rev-vdW-DF2 run on EtCOOH adsorbed on W(110), with half a layer of O in threefold hollows (2×1), adsorbed without dissociation, 0.88/nm² finished: d_min(O_ads-W_surf) = 2.19 Å